Calculated properties

Q: What does DFT (r2SCAN) give for Ge₅C (#164)?
A: The density is 5.423 g/cm³, the mean distance to the nearest neighbour is 2.227 Å, the lattice constant a is 3.762 Å, the lattice constant c is 18.75 Å and the mean distance from the C site to its 4 nearest neighbours is 2.188 Å.

Task: estimate the PBEsol+D3(BJ) result for Ga2NP (P3m1) (remark: doubtful: the average over energy may be far from the value at the Fermi level itself, and can even change the other way).
Answer: density of states within about 0.2 eV of the Fermi level 0.082 states/eV per atom

Task: estimate the DFT-PBEsol result for Ga3AlAs4 (Pmm2).
Answer: formation energy -0.3 eV per atom

Q: What does DFT (r2SCAN) give for Ga₃SbNAs₃ (#25) (fixed Ga₃AlNAs₃ cell)?
A: The density of states within about 0.2 eV of the Fermi level is 0.392 states/eV per atom.